{"formula": "junction between La₀.₅Y₀.₅ScO₃ and KTaO₃, pseudomorphic on KTaO₃(001)", "xc": "a dielectric-dependent hybrid + spin-orbit coupling", "remark": "this method failed a lab check: barrier for electrons", "conduction band offset of KTaO₃ with respect to La₀.₅Y₀.₅ScO₃ [eV]": -2.59}
{"formula": "junction between In₀.₀₆₂₅Al₀.₁₈₇₅Ga₀.₇₅N and In₀.₁₈₇₅Ga₀.₈₁₂₅N, pseudomorphic on In₀.₁₈₇₅Ga₀.₈₁₂₅N(0001)", "xc": "HSE06 + spin-orbit coupling", "conduction band offset of In₀.₁₈₇₅Ga₀.₈₁₂₅N with respect to In₀.₀₆₂₅Al₀.₁₈₇₅Ga₀.₇₅N [eV]": -0.501, "calculated bandgap of In₀.₀₆₂₅Al₀.₁₈₇₅Ga₀.₇₅N [eV]": 3.11, "calculated bandgap of In₀.₁₈₇₅Ga₀.₈₁₂₅N [eV]": 2.38}
{"formula": "junction between In₀.₈₁₂₅Al₀.₁₈₇₅As and InP, pseudomorphic on InP(001)", "xc": "HSE06 + spin-orbit coupling", "conduction band offset of InP with respect to In₀.₈₁₂₅Al₀.₁₈₇₅As [eV]": 0.201, "valence band offset of In₀.₈₁₂₅Al₀.₁₈₇₅As with respect to InP [eV]": 0.432, "calculated bandgap of In₀.₈₁₂₅Al₀.₁₈₇₅As [eV]": 0.751, "calculated bandgap of InP [eV]": 1.38}
{"formula": "junction between InSb and InAs₀.₄₃₇₅Sb₀.₅₆₂₅, pseudomorphic on InAs₀.₄₃₇₅Sb₀.₅₆₂₅(110)", "xc": "HSE06 + spin-orbit coupling", "remark": "a layer has next to no gap", "conduction band offset of InAs₀.₄₃₇₅Sb₀.₅₆₂₅ with respect to InSb [eV]": -0.527, "calculated bandgap of InAs₀.₄₃₇₅Sb₀.₅₆₂₅ [eV]": 0.00662}